Calculations on Tl2BiSbO8 (No. 71) with DFT-LDA (remark: doubtful: it includes the strain energy of another functional's geometry) yield a formation energy of -1.2 eV per atom.
With MACE-MPA-0 (machine-learned potential), we obtain for TaMoCo5Ni (No. 123) a formation energy of -0.1 eV per atom.